Relaxed structures from a DFT study of an O vacancy holding one H in amorphous In-Ga-Zn oxide (In:Ga:Zn = 4:2:3)

They can include metastable forms and reference structures, such as a clean host or a free molecule. Learned potentials proposed many of the starting structures, and made any amorphous part.

A periodic cell (Ga16HIn32O95Zn24, charge +1), relaxed in r2SCAN:
168
Lattice="12.9333 0 0 0 12.9333 0 0 0 12.9333" pbc="T T T"
O 4.646 5.529 0.021
Zn 3.64 1.909 0.086
In 5.091 7.691 0.086
O 10.615 10.189 0.084
Zn 2.931 4.677 0.324
O 2.071 0.657 0.507
O 0.196 8.53 0.645
O 5.225 0.91 0.69
In 11.436 12.191 0.687
Ga 6.931 1.517 0.815
Zn 8.834 10.591 0.838
O 7.078 3.38 0.862
O 1.48 5.763 0.906
O 8.761 5.591 1.199
Ga 11.449 8.994 1.176
O 9.431 12.447 1.26
Zn 5.425 4.369 1.448
O 6.557 8.342 1.392
In 3.361 10.26 1.435
Zn 1.817 7.575 1.465
O 0.21 2.57 1.578
O 3.754 3.364 1.576
O 11.794 5.061 1.623
O 3.658 8.168 1.688
O 9.831 2.675 1.882
O 10.261 7.811 1.883
Ga 11.567 3.218 2.145
Ga 10.309 6.033 2.146
O 5.189 10.971 2.073
Zn 1.109 0.846 2.236
Zn 7.554 6.923 2.196
Zn 5.209 12.88 2.313
O 12.593 12.562 2.359
O 7.203 0.776 2.516
In 8.223 3.989 2.637
Zn 0.583 5.368 2.613
Ga 6.441 9.677 2.622
O 8.156 10.459 2.625
O 6.534 5.333 2.775
O 11.44 9.995 2.795
Ga 8.439 12.361 2.941
O 2.018 10.138 3.019
Zn 0.353 9.048 3.138
O 0.942 7.201 3.274
In 3.201 3.35 3.591
In 9.729 8.986 3.734
O 1.974 1.63 3.755
O 9.732 5.271 3.751
O 7.997 7.894 3.814
Zn 4.038 7.997 3.776
O 11.649 2.839 3.944
O 3.718 5.999 3.943
O 1.379 4.366 4.044
O 9.946 12.764 3.979
O 5.187 3.263 4.139
O 4.836 0.225 4.176
In 12.076 11.721 4.185
Zn 6.328 1.615 4.348
O 5.571 9.354 4.256
In 9.931 1.859 4.362
O 8.071 2.817 4.362
Zn 0.465 2.667 4.617
In 5.532 5.207 4.62
O 7.504 12.134 4.741
O 10.984 7.57 4.819
O 12.895 9.787 4.939
In 1.929 6.315 5.057
In 2.949 0.406 5.22
In 2.007 10.209 5.177
In 5.648 11.359 5.212
O 1.097 12.251 5.171
Zn 6.884 8.181 5.347
Ga 10.314 5.941 5.399
O 2.954 8.278 5.421
O 9.618 9.973 5.574
O 3.63 11.364 5.766
O 6.03 6.596 5.93
Ga 12.17 8.446 5.942
O 3.371 2.298 6.018
In 9.293 11.997 5.975
O 11.399 12.322 6.08
O 11.466 4.797 6.294
O 0.488 7.18 6.334
O 6.39 1.747 6.354
Zn 7.984 2.937 6.416
O 9.701 1.941 6.48
O 0.131 1.974 6.477
O 1.844 4.837 6.788
O 9.36 6.648 6.899
Zn 1.77 2.834 7.03
O 7.226 9.082 7.017
Ga 4.882 2.585 7.082
In 0.237 12.779 7.069
In 11.355 2.918 7.334
In 9.376 8.81 7.28
O 4.703 4.42 7.393
Zn 2.902 8.363 7.405
O 1.716 10.031 7.41
O 5.621 11.484 7.449
O 11.551 9.032 7.549
O 7.462 4.305 7.598
In 0.003 5.643 7.616
Zn 6.232 5.789 7.63
O 2.312 0.231 7.661
Zn 6.6 0.257 7.74
O 8.409 12.471 7.759
In 3.386 11.352 7.938
Ga 3.154 5.007 8.182
Ga 6.052 9.794 8.202
O 2.433 6.815 8.419
O 5.015 1.386 8.547
Ga 9.784 5.858 8.521
O 4.209 9.439 8.548
Zn 9.361 0.924 8.588
O 9.895 3.959 8.631
O 2.524 3.098 8.784
O 12.737 3.873 8.839
In 0.116 9.797 8.799
O 12.697 11.829 8.864
O 11.483 6.352 8.985
O 11.075 1.546 9.231
O 5.929 6.7 9.249
Ga 7.963 3.858 9.309
O 9.213 8.579 9.293
O 7.894 1.972 9.37
In 3.011 1.149 9.494
O 8.583 5.682 9.944
O 6.644 9.581 9.917
O 3.223 5.196 10.126
O 3.153 11.742 10.097
In 7.577 7.62 10.227
O 1.568 8.878 10.228
In 11.036 3.437 10.306
In 1.379 3.977 10.334
Ga 2.334 7.018 10.292
Zn 12.231 7.35 10.354
In 6.098 1.659 10.462
In 11.919 12.907 10.458
O 11.914 9.179 10.616
O 9.949 11.964 10.629
O 6.658 12.474 10.586
O 1.048 0.999 10.683
O 6.583 3.879 10.74
In 3.536 9.677 10.722
In 5.177 5.546 10.832
O 0.749 6.186 10.929
In 9.878 9.774 10.946
O 4.176 1.567 11.165
O 3.778 7.622 11.3
Ga 6.331 10.756 11.298
Ga 8.374 12.543 11.391
O 12.53 3.781 11.668
H 8.997 8.295 11.736
O 9.588 3.608 11.779
In 1.93 12.287 11.805
O 6.793 6.625 11.95
Zn 0.487 9.645 11.954
O 12.833 11.614 12.01
O 2.188 3.301 12.135
O 7.999 10.821 12.098
In 8.001 4.844 12.239
O 5.03 9.898 12.224
O 8.064 1.171 12.317
O 11.454 1.066 12.381
In 0.52 2.035 12.547
O 2.359 10.372 12.56
Zn 0.057 5.33 12.686
Zn 9.778 2.022 12.922

A periodic cell (Ga16HIn32O95Zn24, charge +1), relaxed in HSE06:
168
Lattice="12.9333 0 0 0 12.9333 0 0 0 12.9333" pbc="T T T"
O 4.657 5.543 0
Zn 3.643 1.897 0.069
In 5.088 7.705 0.067
O 10.632 10.198 0.104
Zn 2.941 4.683 0.301
O 2.063 0.657 0.488
O 5.233 0.928 0.694
O 0.201 8.57 0.692
In 11.434 12.202 0.685
Ga 6.94 1.516 0.814
Zn 8.843 10.605 0.84
O 7.094 3.378 0.861
O 1.481 5.748 0.907
O 8.763 5.593 1.2
Ga 11.444 9.007 1.208
O 9.45 12.442 1.292
Zn 5.439 4.373 1.414
O 6.521 8.322 1.409
In 3.333 10.25 1.445
Zn 1.813 7.558 1.463
O 0.183 2.543 1.553
O 3.762 3.376 1.558
O 11.796 5.051 1.64
O 3.645 8.176 1.663
O 9.829 2.697 1.863
O 10.279 7.801 1.898
Ga 11.561 3.209 2.145
Ga 10.31 6.025 2.146
O 5.16 10.958 2.051
Zn 1.091 0.837 2.218
Zn 7.549 6.921 2.207
Zn 5.226 12.86 2.297
O 12.595 12.525 2.36
O 7.195 0.763 2.513
In 8.234 3.989 2.631
Zn 0.587 5.373 2.62
Ga 6.426 9.684 2.606
O 8.132 10.462 2.616
O 6.54 5.312 2.771
O 11.425 9.98 2.838
Ga 8.433 12.356 2.954
O 2.04 10.132 3.051
Zn 0.37 9.049 3.153
O 0.951 7.196 3.282
In 3.183 3.326 3.547
O 1.969 1.62 3.742
O 9.736 5.274 3.754
O 8.003 7.896 3.817
Zn 4.016 8.032 3.777
In 9.731 8.967 3.757
O 11.644 2.803 3.933
O 3.71 6.045 3.941
O 1.399 4.357 4.04
O 9.923 12.78 4.002
O 4.828 0.216 4.164
O 5.136 3.274 4.158
O 5.569 9.37 4.248
In 12.083 11.71 4.19
Zn 6.304 1.63 4.342
In 9.927 1.86 4.393
O 8.076 2.816 4.35
Zn 0.461 2.668 4.62
In 5.502 5.221 4.58
O 7.495 12.103 4.747
O 10.99 7.57 4.838
O 12.909 9.785 4.952
In 1.938 6.322 5.06
In 2.946 0.4 5.202
In 2.007 10.217 5.204
In 5.633 11.361 5.202
O 1.099 12.255 5.183
Zn 6.873 8.178 5.347
Ga 10.319 5.941 5.402
O 2.944 8.293 5.438
O 9.612 9.953 5.594
O 3.623 11.381 5.777
O 6.041 6.567 5.904
O 3.356 2.255 6.044
Ga 12.181 8.445 5.951
In 9.292 11.968 5.966
O 11.401 12.315 6.065
O 6.381 1.759 6.346
O 11.471 4.793 6.289
O 0.488 7.165 6.323
Zn 7.971 2.949 6.411
O 0.128 1.978 6.486
O 9.714 1.984 6.494
O 1.85 4.841 6.794
O 9.377 6.643 6.906
Zn 1.772 2.834 7.048
O 7.231 9.054 7.029
Ga 4.868 2.573 7.083
In 0.231 12.784 7.066
In 11.369 2.935 7.347
In 9.383 8.791 7.294
O 4.696 4.399 7.413
Zn 2.902 8.373 7.424
O 1.716 10.041 7.429
O 5.623 11.472 7.427
O 7.482 4.312 7.61
In 0.005 5.635 7.6
Zn 6.227 5.774 7.612
O 11.564 9.034 7.554
O 2.291 0.217 7.702
Zn 6.596 0.245 7.705
O 8.421 12.502 7.725
In 3.381 11.36 7.948
Ga 3.155 5.006 8.191
Ga 6.056 9.794 8.194
O 2.443 6.814 8.425
Zn 9.351 0.974 8.55
O 5.011 1.372 8.539
Ga 9.802 5.854 8.525
O 9.912 3.963 8.646
O 4.214 9.461 8.556
O 2.513 3.099 8.805
O 12.741 3.885 8.838
In 0.11 9.815 8.806
O 12.671 11.836 8.852
O 11.502 6.363 8.959
O 11.075 1.547 9.242
O 5.942 6.685 9.243
Ga 7.966 3.876 9.32
O 9.219 8.576 9.301
O 7.894 1.993 9.384
In 3.002 1.154 9.5
O 8.598 5.691 9.941
O 6.669 9.585 9.898
O 3.233 5.2 10.128
O 3.143 11.736 10.108
In 7.577 7.618 10.205
O 1.562 8.881 10.23
In 11.035 3.42 10.309
In 1.376 3.997 10.332
Ga 2.338 7.019 10.291
Zn 12.243 7.348 10.338
In 6.094 1.655 10.43
In 11.908 12.899 10.456
O 11.919 9.178 10.618
O 9.953 11.942 10.65
O 6.667 12.479 10.586
O 1.045 0.986 10.687
O 6.589 3.891 10.745
In 3.522 9.683 10.726
In 5.19 5.549 10.822
O 0.758 6.185 10.936
In 9.892 9.765 10.957
O 4.188 1.574 11.145
O 3.77 7.634 11.299
Ga 6.345 10.751 11.278
Ga 8.375 12.537 11.393
O 12.528 3.771 11.654
O 9.587 3.625 11.767
H 9.015 8.322 11.755
In 1.917 12.283 11.799
O 6.807 6.634 11.933
Zn 0.477 9.651 11.97
O 12.83 11.621 12.007
O 2.175 3.307 12.122
O 7.987 10.833 12.112
In 8.007 4.855 12.237
O 5.039 9.886 12.183
O 8.083 1.153 12.336
O 11.455 1.06 12.374
In 0.523 2.031 12.527
O 2.363 10.39 12.569
Zn 0.062 5.303 12.692
Zn 9.779 2.037 12.91
